Relaxed structures from a DFT study of interstitial O near the interface of amorphous Al2O3 on amorphous In3GaZn2O8

They can include metastable forms and reference structures, such as a clean host or a free molecule. Learned potentials proposed many of the starting structures, and made any amorphous part.

A periodic cell (Al104Ga20In60O317Zn40), relaxed in HSE06:
541
Lattice="11 11 0 -11 11 0 0 0 26.1985" pbc="T T T"
O -3.46 9.454 0.236
O 7.546 9.455 0.242
O 0.331 10.052 0.196
O 0.33 21.053 0.213
In -2.76 3.514 0.395
In -2.757 14.514 0.378
O -5.482 7.174 0.613
O 5.531 7.175 0.607
In 2.584 14.732 0.635
In 2.576 3.73 0.656
Zn -4.058 11.215 0.799
Zn 6.931 11.218 0.779
Zn -7.399 11.307 0.774
Zn 3.6 11.322 0.763
O -1.748 5.152 1.018
O -1.767 16.158 1.025
Ga -5.265 16.289 1.036
Ga -5.266 5.288 1.051
In 3.469 7.46 1.105
O 1.317 7.703 1.137
In -1.616 9.079 1.073
O -5.013 14.185 1.124
O 6 14.184 1.118
In 3.457 18.443 1.114
O 1.307 18.706 1.147
In -1.616 20.088 1.09
O 3.863 5.21 1.41
In 0.104 6.001 1.41
O 3.859 16.207 1.411
In 0.084 17.014 1.376
Zn 0.055 2.381 1.623
Zn 0.055 13.347 1.581
O -1.819 2.245 1.707
O -1.82 13.255 1.7
O -7.735 9.646 1.764
O 3.269 9.659 1.752
Zn 1.329 9.71 1.947
O -7.712 13.007 1.911
O 3.298 13.01 1.903
Zn -9.675 9.703 1.972
O 1.054 14.915 2.214
O 1.049 3.948 2.271
O -1.53 7.471 2.387
O -5.137 11.114 2.415
O 5.87 11.11 2.408
O -1.531 18.472 2.403
O -2.149 10.489 2.562
O 8.868 10.483 2.594
O -10.14 11.76 2.596
O 0.872 11.765 2.576
O -4.457 5.674 2.738
Zn -2.529 5.715 2.715
In -5.639 13.105 2.749
In 5.374 13.1 2.741
O -4.474 16.655 2.739
Zn -2.54 16.72 2.719
O -7.107 7.216 3.179
O 3.946 7.245 3.163
Zn 4.109 5.124 3.409
Zn 4.084 16.131 3.435
Zn -2.119 2.689 3.542
Ga 10.327 11.048 3.545
Ga -0.683 11.069 3.498
Ga -8.653 12.526 3.484
Ga 2.364 12.527 3.48
Zn -2.133 13.704 3.53
O 0.578 6.488 3.604
In -6.779 9.404 3.614
O 0.232 9.418 3.623
In 4.253 9.45 3.592
O 0.57 17.436 3.603
O 0.247 20.396 3.667
O -3.842 12.949 3.944
O -1.564 4.481 4.025
O 7.171 12.938 3.957
O -1.56 15.49 4.034
Ga -0.805 7.712 4.101
In -3.765 10.691 4.147
O 4.782 14.495 4.097
Ga -0.786 18.677 4.111
O -4.891 8.921 4.205
O 6.132 8.941 4.192
In 7.252 10.705 4.155
O -6.291 14.455 4.152
In 0.675 15.352 4.212
In 0.642 4.425 4.304
Zn 2.332 7.08 4.291
O -7.497 11.319 4.298
O 3.548 11.351 4.298
Zn 2.306 18.043 4.35
In 6.357 6.908 4.543
O -0.958 1.463 4.631
In -4.597 6.888 4.576
O -0.972 12.47 4.594
O 2.671 5.248 4.829
O 1.757 2.574 4.885
O 1.756 13.545 4.89
O 2.624 16.195 4.866
O -2.478 7.139 4.979
O -2.496 18.108 4.983
O 2.928 8.689 5.217
O -8.084 8.666 5.252
Zn 1.161 9.449 5.373
Zn 1.158 20.443 5.437
O -2.208 10.179 5.583
O 8.831 10.164 5.584
In -4.735 13.854 5.605
In 6.278 13.928 5.579
O -4.255 15.99 5.642
O -4.158 5.021 5.687
O -0.192 8.082 5.885
O -0.163 19.006 5.902
O -4.69 11.5 5.985
O 6.347 11.498 6.006
In -2.184 16.018 6.014
In -2.05 4.977 6.055
Zn -6.71 11.515 6.054
Zn 4.327 11.589 6.066
O -0.064 15.531 6.186
In 3.065 3.889 6.253
O 0.109 4.86 6.282
O -5.868 6.937 6.276
O 5.146 6.98 6.267
In 2.934 14.957 6.444
Zn 1.11 1.611 6.514
In -1.863 12.067 6.463
In 9.12 12.055 6.486
Zn 1.149 12.518 6.502
O -6.525 13.401 6.614
O 4.5 13.494 6.593
O -2.916 2.958 6.737
O -2.923 13.967 6.726
In -2.153 8.405 6.81
In -2.138 19.402 6.803
O 1.149 10.607 6.852
O -9.88 10.678 6.87
Zn 0.354 6.577 7.069
In -7.102 8.277 7.15
In 3.869 8.296 7.12
Zn -5.186 5.464 7.319
O 0.831 15.843 7.279
Zn -5.204 16.49 7.299
Zn 0.332 17.718 7.333
O -0.444 2.062 7.499
O -0.4 12.98 7.498
O -1.675 6.418 7.631
O -6.704 10.309 7.62
O 4.306 10.323 7.611
O -1.668 17.384 7.6
O 2.094 2.811 7.77
O 2.178 13.56 7.824
O 1.766 7.762 7.869
O 1.828 18.886 7.919
O 7.178 8.724 7.954
O -3.838 8.751 7.971
In 6.442 10.742 7.999
In -4.572 10.771 7.999
O 4.126 4.721 8.085
O 4.117 15.724 8.135
Ga 0.92 9.466 8.233
Ga 0.943 20.557 8.282
O 8.367 11.538 8.405
O -2.655 11.569 8.374
In -7.009 13.541 8.709
In 4.06 13.489 8.719
O -0.831 9.167 8.81
In -3.226 13.779 8.832
In 7.779 13.783 8.839
O -0.802 20.107 8.772
O -4.205 4.82 8.913
O -5.055 12.732 8.921
O 5.984 12.695 8.934
O -4.202 15.844 8.885
In 0.395 14.072 9.035
In 0.349 3.012 9.119
Zn -2.397 5.606 9.244
O 4.364 8.03 9.208
Zn -2.383 16.588 9.239
O -6.619 8.059 9.254
O -1.584 3.853 9.716
O -1.576 14.847 9.682
Zn 2.256 7.519 9.816
O 1.832 9.672 9.829
In 6.552 8.129 9.852
In -4.45 8.169 9.885
O -9.184 9.694 9.902
In -7.035 10.124 9.885
In 3.972 10.087 9.878
Zn 2.277 18.564 9.859
In 4.794 5.224 10.042
O -7.722 12.078 9.999
In -1.697 11.107 10.143
O 3.359 12.054 10.073
In 4.793 16.215 10.079
O -4.925 10.2 10.178
O 6.094 10.15 10.165
In 9.242 11.104 10.214
O -0.133 1.313 10.344
O -0.115 12.361 10.33
Ga -0.865 19.065 10.346
O 1.782 3.779 10.401
O -2.516 7.207 10.408
Ga -0.872 8.076 10.356
O 1.822 14.773 10.378
O -2.506 18.192 10.392
O 0.506 6.936 10.641
Zn 1.54 11.489 10.633
O 0.514 17.92 10.608
Zn -9.473 11.48 10.707
O -6.402 14.279 10.713
O 4.629 14.265 10.724
Zn -5.034 12.66 10.926
O -3.024 12.683 10.862
Zn 5.952 12.657 10.948
O 7.962 12.694 10.897
O 3.187 6.332 11.05
O -5.008 6.522 11.143
O 5.989 6.518 11.129
O 3.193 17.345 11.071
O -1.176 9.54 11.524
O -1.181 20.523 11.519
Ga -8.031 13.839 11.575
Ga 2.979 13.801 11.559
In -1.762 13.973 11.833
In 1.413 16.327 11.832
In -1.798 2.989 11.889
In 1.389 5.35 11.853
O 3.72 9.528 12.025
O -7.276 9.551 12.034
Zn -3.15 17.408 12.147
Zn -3.157 6.425 12.16
In -6.523 7.499 12.305
In 4.466 7.48 12.3
O -8.894 12.378 12.334
O 2.087 12.352 12.311
O -0.171 4.009 12.443
O -0.16 15.016 12.417
O -3.057 4.562 12.633
O -3.047 15.542 12.601
O 6.205 8.541 12.741
O -4.777 8.563 12.721
O -5.643 12.239 12.693
O 5.353 12.217 12.712
O 2.889 4.166 12.848
Zn 5.507 10.33 12.826
Zn -5.481 10.352 12.81
O 2.907 15.135 12.833
O -0.976 1.424 13.317
Ga -1.095 8.994 13.306
O -0.981 12.434 13.312
Ga -1.093 19.977 13.307
O -2.318 7.605 13.51
O -2.319 18.595 13.498
Ga 0.842 1.469 13.622
Ga 0.837 12.46 13.605
In -8.544 9.457 13.67
In 2.45 9.456 13.662
O 0.612 19.401 13.74
O 0.606 8.408 13.751
O 0.856 5.7 14.001
O 3.391 7.53 14.015
O 0.877 16.689 13.991
O 3.401 18.539 14.016
Al -0.05 15.235 14.142
Al -0.053 4.237 14.168
Ga 5.904 13.043 14.226
Ga -5.102 13.059 14.216
O -5.322 14.902 14.245
Al -3.489 4.22 14.306
O 5.674 14.886 14.268
Al -3.473 15.222 14.282
Zn 3.848 4.494 14.381
Zn 3.837 15.472 14.382
O -3.301 13.428 14.484
O 7.709 13.423 14.473
In -3.885 8.523 14.603
In 7.116 8.508 14.605
O -9.652 10.973 14.573
O 1.35 10.975 14.571
O -4.655 10.465 14.691
O 6.357 10.459 14.698
O 0.936 13.907 14.737
O 0.938 2.91 14.755
O 9.417 9.944 14.828
O -1.588 9.953 14.832
Al 0.737 18.098 14.943
Al 0.731 7.108 14.956
O -1.559 15.508 15.023
O -1.556 4.497 15.066
In -1.862 12.099 15.212
In 9.145 12.09 15.22
O -3.725 5.701 15.378
O -3.724 16.705 15.361
O -7.951 9.385 15.736
O 3.051 9.386 15.73
O 4.042 5.776 15.919
O -0.809 7.269 15.87
Al -7.374 7.636 15.861
Al 3.625 7.636 15.86
O -5.757 12.583 15.935
O 5.253 12.576 15.947
O 4.041 16.775 15.915
O -0.806 18.264 15.856
Al -2.036 5.978 15.971
O -5.388 7.686 15.954
O 5.612 7.683 15.956
Al -2.032 16.97 15.952
O 1.907 6.88 16.217
O 1.907 17.88 16.213
O 3.007 3.537 16.296
Al -1.246 8.978 16.309
Al -9.186 10.537 16.275
Al 1.817 10.54 16.272
Al -4.856 11.076 16.305
Al 6.152 11.069 16.312
O 3.009 14.535 16.286
Al -1.242 19.97 16.306
Al -5.242 5.862 16.406
Al 5.763 5.859 16.399
Al 1.222 2.657 16.515
Al 1.217 13.657 16.494
O -2.933 8.488 16.626
O 8.07 8.483 16.626
O -0.616 2.077 16.69
Al 2.373 5.202 16.709
O -0.619 13.081 16.681
Al 2.372 16.2 16.706
O -3.175 11.42 16.796
O 7.834 11.416 16.799
O 0.279 9.735 16.938
O -8.953 12.155 16.89
O 2.043 12.16 16.889
O 0.277 20.732 16.94
Al -6.463 13.879 16.963
Al 4.539 13.879 16.963
O 0.644 4.329 17.051
O 0.647 15.323 17.051
O -5.267 15.19 17.228
O 5.729 15.193 17.236
Al -1.226 3.598 17.391
O -5.513 9.858 17.401
O 5.491 9.852 17.404
Al -1.225 14.59 17.404
Al -4.474 8.287 17.495
Al 6.528 8.281 17.495
O -2.111 16.172 17.532
O -2.112 5.182 17.554
O -2.961 13.903 17.84
O 8.038 13.908 17.831
O -7.166 7.764 17.868
O 3.833 7.764 17.868
O -4.389 6.423 17.971
O -4.384 17.417 17.968
Al -3.741 4.477 18.119
Al -3.738 15.475 18.114
O -8.422 10.276 18.224
O 2.579 10.279 18.219
Al -6.929 9.418 18.342
Al 4.071 9.417 18.341
Al -3.092 12.248 18.349
Al 7.911 12.253 18.348
O 2.533 5.321 18.461
O -6.802 13.049 18.459
O 4.196 13.052 18.46
O 2.534 16.321 18.457
Al 0.821 9.641 18.675
Al -8.465 12.152 18.716
Al 2.535 12.156 18.715
Al 0.821 20.64 18.678
O 1.421 2.593 18.814
O 1.421 13.592 18.827
Al 2.687 6.982 18.956
Al 2.689 17.98 18.956
Al 1.085 4.393 19.083
Al 1.09 15.39 19.084
O -0.805 3.518 19.185
O 1.311 8.025 19.169
O -4.204 8.564 19.25
O 6.798 8.559 19.249
O -4.542 11.634 19.167
O 6.46 11.636 19.16
O -0.807 14.514 19.192
O 1.311 19.021 19.167
O -0.863 9.117 19.273
O -0.86 20.117 19.279
O -1.68 11.909 19.367
O 9.32 11.914 19.369
Al -0.122 1.876 19.542
O 0.024 5.782 19.451
Al -0.121 12.873 19.547
O 0.025 16.777 19.454
O -10.231 11.226 19.567
O 0.769 11.224 19.569
Al -3.809 6.835 19.697
Al -3.807 17.83 19.696
O -3.521 4.776 19.874
Al -1.583 5.07 19.947
Al -0.356 7.466 19.912
O -3.519 15.776 19.871
Al -0.354 18.463 19.913
O -2.096 6.838 20.034
Al -5.937 12.577 19.969
Al 5.066 12.578 19.968
Al -1.582 16.067 19.955
O -2.094 17.835 20.032
O -6.494 9.396 20.137
O 4.507 9.395 20.135
Al -4.645 10.026 20.284
Al 6.357 10.025 20.281
Al -1.534 10.38 20.26
Al 9.467 10.384 20.261
O -7.663 11.915 20.402
O 3.337 11.915 20.4
O 3.409 6.809 20.553
O 3.409 17.81 20.554
O 1.813 4.34 20.909
O -5.09 6.427 20.88
O 5.909 6.424 20.876
O 1.817 15.341 20.906
O -5.11 13.873 20.968
O 5.897 13.87 20.969
O -3.048 10.236 21.058
O 7.953 10.236 21.055
O 0.426 1.925 21.28
Al -6.201 7.802 21.297
Al 4.802 7.802 21.293
O 0.423 12.92 21.285
Al -4.887 15.672 21.324
Al 6.118 15.671 21.324
O -5.449 11.406 21.383
O 5.553 11.404 21.377
Al -7.229 10.517 21.475
Al 3.774 10.519 21.47
Al -10.069 11.212 21.469
Al 0.932 11.206 21.47
O -1.183 4.66 21.625
Al 2.918 5.524 21.648
O 0.128 7.454 21.625
O -8.942 9.85 21.554
O 2.063 9.847 21.55
O -1.189 15.659 21.633
Al 2.919 16.526 21.648
O 0.128 18.454 21.627
O -0.611 10.421 21.738
O 10.387 10.431 21.743
O -4.867 8.832 21.959
O 6.138 8.828 21.957
Al 1.349 3.122 22.093
Al 1.353 14.12 22.085
O 4.334 4.599 22.217
O 4.336 15.599 22.212
Al -4.518 12.717 22.296
Al 6.495 12.711 22.298
Al 1.678 8.173 22.388
Al 1.673 19.175 22.393
Al 0.082 5.776 22.517
Al 0.083 16.776 22.522
O -7.407 8.285 22.589
O 3.597 8.28 22.586
Al -3.473 9.599 22.642
Al 7.53 9.602 22.641
O -2.858 13.307 22.69
O 8.151 13.317 22.691
O -3.844 4.874 22.835
O 1.854 6.322 22.805
O -3.845 15.869 22.832
O 1.856 17.325 22.806
Al -2.194 4.133 22.985
O -8.267 13.433 23.016
O 2.737 13.431 23.008
Al -2.204 15.112 22.979
O 0.606 4.063 23.338
O -7.042 10.935 23.284
O 3.961 10.934 23.278
O 0.61 15.062 23.328
Al -0.591 9.987 23.423
O -10.006 11.431 23.435
O 0.997 11.428 23.428
Al -0.585 21.006 23.431
O -2.063 8.9 23.455
Al -6.883 14.415 23.518
Al 4.122 14.411 23.507
O -2.058 19.914 23.464
O -3.991 11.096 23.562
O 7.004 11.1 23.55
O -1.233 5.895 23.749
O -5.442 13.396 23.686
O 5.565 13.398 23.68
O -1.216 16.906 23.76
O 0.714 8.815 23.858
Al -8.373 11.87 23.88
Al 2.631 11.87 23.872
O 0.708 19.819 23.865
O -6.037 6.444 24.09
O 4.97 6.444 24.091
Al -4.492 5.77 24.238
Al -6.905 7.907 24.219
Al 4.104 7.91 24.214
Al -2.492 12.49 24.244
Al -4.483 16.772 24.236
Al -5.614 10.804 24.333
Al 5.39 10.807 24.325
Al 8.536 12.526 24.252
Al -1.803 7.384 24.409
Al -1.792 18.395 24.41
O -1.197 11.311 24.548
O -1.672 3.362 24.603
O 9.809 11.326 24.563
O -1.68 14.366 24.597
O -3.494 7.124 24.838
O -5.66 9.103 24.808
O 5.348 9.107 24.805
O -3.486 18.127 24.832
Al 0.061 3.819 24.972
Al 0.056 14.82 24.956
Al 0.514 11.577 25.329
O -7.013 14.379 25.301
O 3.992 14.38 25.29
Al 0.514 0.583 25.355
O 2.783 8.047 25.352
O 2.775 19.043 25.359
O 2.332 11.594 25.543
O -4.424 4.634 25.588
Al 0.982 8.402 25.619
O -8.669 11.588 25.552
O -3.562 12.781 25.64
O 7.444 12.787 25.636
Al -5.341 13.563 25.586
Al 5.669 13.574 25.578
O -4.42 15.634 25.587
Al 0.98 19.41 25.627
O -0.778 7.771 25.781
Al -4.506 8.211 25.818
Al 6.504 8.214 25.812
O -5.835 11.75 25.821
O 5.171 11.755 25.814
O 0.43 13.293 25.827
O -0.78 18.772 25.798
O 0.439 2.3 25.859
O 1.011 4.913 25.978
O 1.003 15.915 25.963
